DFT results

RbAlBr$_{5}$Cl (P1, no. 1) / PBEsol / mean atomic volume 37.2 Å³ per atom
Ta$_{2}$NbSb (P4$_{2}$/mmc, no. 131) / HSE06 (remark: doubtful: it includes the strain energy of another functional's geometry) / heat of formation -0.31 eV/atom
WNi$_{4}$Cu (F$\bar{4}$3m, no. 216) / TM / D(E) averaged from about 0.2 eV below to about 0.2 eV above E$_{F}$ 0.939 states/eV per atom
CaZn$_{4}$O$_{5}$ (I4/mmm, no. 139) / HSE06 / heat of formation -1.67 eV/atom